DFT results

wurtzite AlN in P63mc, aluminum–nitrogen divacancy (VAl–VN), net magnetization 1 μB (q = -1), 0 μB (q = -2); DD-r²SCAN (remark: the carrier changes its orbital on the way; from an extrapolated curve; such barriers missed their lab check, and real ones can be far lower); classical capture barrier from the configuration-coordinate curves (hole capture at charge -2): 1.06 eV
diamond cubic Si in Fd-3m, Au on Si's site next to interstitial Mn, net spin 4 μB at charge 0 and 5 μB at charge -1; HSE (remark: from an extrapolated curve; such barriers missed their lab check, and real ones can be far lower); classical capture barrier from the configuration-coordinate curves (hole capture at charge -1): 1.39 eV